Simulation summary

According to HSE06-D3(BJ)//r²SCAN+rVV10, the reaction Hf(tfac)3* + Cl* + Htfac(g) → Hf(tfac)4* + HCl(g) (tfac = trifluoroacetylacetonate) at a top Hf atom (originally bonded to 4 O and 3 Cl) on Cl-terminated m-HfO2(-111) (9.2 Cl nm⁻²) (1.31 nm² surface cell) (remark: not checked against measurements; crowded by its periodic images; includes the strain of a crowded layer; may include a rearrangement of the surface) has a ΔE_rxn for the ligand-uptake step of 0.41 eV.
At the RPBE on r²SCAN geometries level, Ti migration by the vacancy mechanism in Pd2Si (P-62m) (on Pd's site, paired with a vacancy of Pd) shows a transition-state titanium magnetic moment of 0.6 Bohr magnetons.
At the DFT-r2SCAN level, an In atom (bonded to 6 O; 2.84 Å from the defect) at interstitial H (charge +1; as a hydroxyl; nearest metals Zn at 2.4 Å, Ga at 2.5 Å, Ga at 2.5 Å, In at 2.7 Å and In at 2.8 Å) in amorphous In-Ga-Zn oxide (In:Ga:Zn = 1:4:1) (remark: such values missed their lab check, which had only other elements; a learned potential made the glass) shows a QCC C_Q for In-115 of -217 MHz and an EFG asymmetry parameter η of 0.61.
According to r²SCAN ΔSCF on r²SCAN+rVV10 geometries, a surface Zn atom (bonded to 3 S, and to O of the adsorbate; 0.3 Å below the adsorbate-free surface's top heavy atom) beside intact adsorbed MeOH on bare zinc-blende ZnS(110) (coverage 0.82 × 10¹⁴ cm⁻²) (remark: its lab check passed, but had no case like this; its calibration, in a metal, may not carry over) has an EB(Zn 2p3/2) (adsorbate-free surface E_vac = 0, calibrated to one experimental line) of 1027.15 eV.
At the DFT-HSE06 level, Al on Zr's site next to Cl on O's site in monoclinic ZrO2 (P21/c) (charge +1, spin 1/2, on the O site with 3 Zr at a mean 2.09 Å, about C1 symmetry, nucleus: O with 3 Zr at 2.17 to 2.24 Å, with the most spin) (remark: this charge is never the stable one) shows an isotropic hyperfine interaction with the oxygen-17 nucleus of -50.8 MHz, a ¹⁷O anisotropic hfi parameter (A∥ − a)/2 of -121 MHz, a ¹⁷O quadrupole coupling constant of -13.0 MHz, an EFG asymmetry parameter η of 0.01, a net unpaired spin inside the atomic Voronoi polyhedron of 0.793 electrons and a s-orbital spin population in the atom's PAW sphere of 0.012 electrons.
At the HSE06-D3(BJ)//r²SCAN+rVV10 level, the reaction La-O-H* + Zr(NMe2)4 → La-O-Zr(NMe2)3* + HNMe2 (next cycle's ligand exchange; following O-H* + LaCp3 → O-La(C5H5)2* + CpH and then O-La(C5H5)2* + H2O → O-La(C5H5)(OH)* + CpH and then O-La(C5H5)(OH)* + H2O → O-La(OH)2* + CpH; the grafted La is bonded to two O and two OH of the surface) on α-cristobalite SiO2(101) with a single-silanol density of 4.9 nm⁻² (1.63 nm² supercell) (remark: not checked against measurements; includes a rearrangement of the surface; other bonds change too; the starting surface has a lower form) shows an energy of adsorption of the unreacted species (exothermic taken as negative) of -2.62 eV.
According to rev-vdW-DF2, an ordered monolayer of the carboxylic acid C12H22O2 (R-COOH → RCOO* + ½ H2, R = undec-10-enyl) on bare Ta(110) (5.21 molecules per nm², 2 per cell) (remark: not checked against measurements) has a work function of the surface without the monolayer of 5.02 eV.
At the ωB97M-V/SMD//B3LYP-D4 level, the third transition state in the aqueous oxidation of the In-As bond of In(OH)2(H2O)-AsH2 (a cluster model of InAs) by H2O2 with H3O⁺ (3 further explicit waters, etchant at 1 mol/L, its parts already together, multistep oxidation; at this point: In-As breaks) (remark: the vibrations don't confirm a saddle) shows an In-As Wiberg bond order (bond to the leaving group) of 0.07, an IAO atomic charge at the In centre of 1.62 e and a net atomic charge of the leaving As from IAO population analysis of 0.59 e.
According to DFT-r2SCAN, an excess Sb atom in non-crystalline Ti47N33O20 (largest-void insertion with ionic relaxation, mean of the per-site values) (remark: this method missed its lab check; a learned potential made the glass; other atoms move most in some hops; the glass settled further at some sites; single hops understate the barrier to diffusion) has a lowest barrier for a single hop of 2.54 eV and a transition-state solution energy for the easiest hop, relative to bulk antimony of 3.10 eV.
According to LAK on r²SCAN geometries, an O atom (bonded to 3 In; to 4 In without the defect; 2.73 Å from the defect) at an O vacancy (charge +2; the missing O was bonded to 3 In and 1 Zn; nearest metals Zn at 2.1 Å, In at 2.4 Å, In at 2.5 Å, In at 3.0 Å and Zn at 3.7 Å) in amorphous ternary oxide containing indium and zinc in a mole ratio of 2 to 1 (remark: such values missed their lab check; a learned potential made the glass; includes a lasting rearrangement of the glass) has a ¹⁷O quadrupole coupling C_Q (eQV_zz/h) of 4.03 MHz.
At the r²SCAN on r²SCAN+rVV10 geometries level, a surface Pt atom (bonded to H and 9 Pt, and to Si of the adsorbate; 0.1 Å above the adsorbate-free surface's top heavy atom; one of 2 alike) beside reacted SiH4 (split into SiH (on Pt) and 3 × H (on Pt)) on adsorbate-free Pt (111) facet (coverage 0.94 × 10¹⁴ cm⁻²) (remark: other products may be lower) shows a ground-state QTAIM charge of Pt of -0.43 e and a final-state Bader charge of Pt, including the core-hole charge of -0.28 e.
According to DFT-HSE06, an Al atom (bonded to 4 O at 1.77 to 1.82 Å; 2.1 Å from the defect's centre; 2.8 Å into the amorphous Al2O3 from the interface) at an O vacancy (charge +2; 3.3 Å into the amorphous Al2O3 from the interface) in a stack of amorphous In3GaZn2O8 capped with amorphous Al2O3 (remark: one small model of the interface; includes a wider rearrangement of the stack) has an Al IAO charge (ground state) of 1.34 e.
According to DFT-HSE06, Co on Al's site in InAl3As4 (P-43m) (an ordered alloy, with the pure elements as reservoirs) (remark: a hybrid suits this metal reservoir poorly; not checked against measurements) has a defect formation enthalpy with the Fermi energy at midgap of 0.93 eV, a favored charge state for the Fermi level at the gap center of -1 e, an E_form at the VBM (q = +1) of 1.73 eV, an E_form at the VBM (q = 0) of 1.74 eV and an E_form at the VBM (q = -1) of 2.00 eV.
At the r²SCAN with semicore states level, an O atom (bonded to 1 In, 1 Ga and 1 Zn at 1.86 to 2.14 Å) in In-Ga-Zn oxide (amorphous, 1:2:1 metal atomic ratio) (quenched structure 5, no defects) (remark: such values missed their lab check; a learned potential made the glass) shows a ¹⁷O quadrupole coupling C_Q (eQV_zz/h) of 2.69 MHz.
At the r²SCAN-D4//ωB97X-D3(BJ) level, the vapour-phase ligand metathesis Cu[MeC(NiPr)2] + AlI3 → CuI + Al[MeC(NiPr)2]I2 (iPr-amd: N,N'-diisopropylacetamidinate) (remark: not checked against measurements) shows a heat of reaction ΔH at 298 K of -187.2 kJ mol⁻¹.
At the HSE06 on r²SCAN+rVV10 geometries level, monoclinic (P21/c) HfO2 with Sr on 3.12% of the cation sites and W on 3.12% of the cation sites (stress-free, one quasi-random Hf30SrWO64 cell) (remark: not checked against measurements) shows a highest occupied level relative to that of the polar Pca2_1 phase, aligned at the anions of -0.02 eV and a CBM position referenced to the CBM of the polar Pca21 phase, using anion alignment of -0.14 eV.